DFT results

We ran hybrid DFT (HSE06) on Ba2RuCuN (P4/mmm) (remark: doubtful: it includes the strain energy of another functional's geometry) and found that its energy of formation is -0.25 eV per atom.
When In₅Sb₃Te₃ (Pmm2, no. 25) is calculated with PET-OMat-S (machine-learned potential) (remark: without LO-TO splitting), the top optical phonon is 175 cm⁻¹.
When RuIr₇ (Fm3̄m, no. 225) is calculated with DFT (PBEsol), the calculated band gap is 0.00 eV.
We ran hybrid DFT (HSE06) on Ta₂S₅ (Cmmm, no. 65) and found that its lowest optical phonon at the zone centre (negative if imaginary) is -206.5 cm⁻¹.
When KScSSe (P3m1, no. 156) is calculated with DFT (r2SCAN), the energy of formation is -1.86 eV per atom.
We ran hybrid DFT (HSE06) on CuPt-ordered Ga₀.₅Al₀.₅As (R3m, no. 160) (+1.5% biaxial strain parallel to (0001), zero out-of-plane strain) and found that its calculated smallest direct gap is 1.430 eV.
When SnTe₂ (P3̄m1, no. 164) is calculated with DFT-LDA, the density of states within about 0.2 eV of the Fermi level is 0.531 states/eV per atom and the mean Fermi velocity is 9.588 10⁵ m/s.
When ordered InAs₀.₅P₀.₅ (Cm, no. 8) is calculated with DFT (r2SCAN), the volume is 27.1 Å³ per atom.